Calculated properties

OFR2 run on inverse perovskite Sr3SnO finished: energy of formation = -1.61 eV/atom
r²SCAN run on Pd2NiTe2 (Ibam) finished: energy of formation = -0.30 eV/atom
rVV10 run on CaMgAu5 (I-4m2) (remark: doubtful: it includes the strain energy of another functional's geometry) finished: energy of formation = -0.55 eV/atom
r²SCAN run on ordered Sc0.5In0.5N (Pmma) finished: energy of formation = -1.03 eV/atom
HSE06 run on ordered Si1.5Ge0.5C (Pmn21) (remark: doubtful: it includes the strain energy of another functional's geometry) finished: energy of formation = 0.08 eV/atom
HSE06 run on Lu2Zr2O7 (C2/m) finished: energy of formation = -3.56 eV/atom
HSE06 run on SrCa2Zn2 (I4/mmm) (remark: doubtful: it includes the strain energy of another functional's geometry) finished: energy of formation = -0.06 eV/atom
r²SCAN run on Ba5Ta3NbO15 (P3m1) finished: energy of formation = -3.33 eV/atom
SevenNet-l3i5 (machine-learned potential) run on Sr5AgZn4 (P4/mmm) finished: energy of formation = -0.21 eV/atom
rev-vdW-DF2 run on NiAuSn4 (P21/c) (remark: doubtful: it includes the strain energy of another functional's geometry) finished: energy of formation = -0.14 eV/atom
BEEF-vdW run on Sc4RhPd2Au (R-3m) (remark: doubtful: it includes the strain energy of another functional's geometry) finished: energy of formation = -0.86 eV/atom
r²SCAN run on MgHfSn2 (R-3m) finished: energy of formation = -0.15 eV/atom
PET-OMat-S (machine-learned potential) run on CaZn2GaSi (I-4m2) finished: energy of formation = -0.26 eV/atom
GGA-PBEsol run on TaV3Pt8Ni4 (I222) finished: energy of formation = -0.47 eV/atom
r²SCAN run on Zn6S5Se (C222) finished: energy of formation = -0.97 eV/atom
GGA-PBEsol run on Cd8S6TeSe (Pm) finished: energy of formation = -0.58 eV/atom
MACE-MPA-0 (machine-learned potential) run on La2Ni3Pd4 (Fmmm) finished: energy of formation = -0.53 eV/atom
GGA-PBEsol run on Ba5SrTi4O14 (Amm2) finished: energy of formation = -3.12 eV/atom
SevenNet-l3i5 (machine-learned potential) run on Zn3CdSSeTe2 (Amm2) finished: energy of formation = -0.56 eV/atom
r²SCAN run on MnTe4 (P4/mcc) (remark: not the ground state; doubtful: it relaxed to a cell whose proportions differ from the given one's by over 8%) finished: energy of formation = -0.06 eV/atom
r²SCAN run on ScAu3O6 (P-1) finished: energy of formation = -1.10 eV/atom
rev-vdW-DF2 run on In2Ga2S3Se (Cm) finished: energy of formation = -0.61 eV/atom
r2SCAN+D3(BJ) run on Bi4Sb2Se9 (C2/m) finished: energy of formation = -0.38 eV/atom
r2SCAN+D3(BJ) run on Ga2Al2B3As7 (I-4m2) finished: energy of formation = -0.15 eV/atom
LDA run on NbMoCr3C2 (Cm) (remark: doubtful: it includes the strain energy of another functional's geometry) finished: energy of formation = -0.18 eV/atom
HSE06 run on PbGe3Si14C2 (Pm) (remark: doubtful: it includes the strain energy of another functional's geometry) finished: energy of formation = 0.31 eV/atom
rev-vdW-DF2 run on Hf2PtSe4Te2 (Cm) finished: energy of formation = -0.83 eV/atom
GAM run on Sr3SnGe2F18 (R32) finished: energy of formation = -3.12 eV/atom
GGA-PBEsol run on SrAu3Sn2 (C2/m) finished: energy of formation = -0.49 eV/atom
GGA-PBEsol run on Zr6N6TeS2 (P-31m) finished: energy of formation = -1.69 eV/atom
r2SCAN+rVV10 run on UOs2 (P63/mmc) finished: energy of formation = -0.07 eV/atom
PET-OMat-S (machine-learned potential) run on Mg3YLu3Co2 (Pm) finished: energy of formation = -0.17 eV/atom